DFT-r2SCAN run on SrFe2S4 [I422] finished: E_f = -1.12 eV atom⁻¹